Computed values

Compound	Space group	Functional	Formation energy per atom [eV atom⁻¹]
KBiF4	Pmmn	r2SCAN meta-GGA	-2.8